We ran DFT-r2SCAN on Se on P's site at the In core of the 90° Shockley partial in InP (F4̄3m) (Burgers vector 1/6⟨112⟩, line along ⟨110⟩, glide plane (111), core structure: glide set, with the double-period reconstruction, one defect per 16.7 Å of line) and found that its nearest-neighbour distance of Se in the bulk, charge state +1 is 2.73 Å and its Löwdin partial charge of Se in the bulk for the +1 charge state is -0.18 e.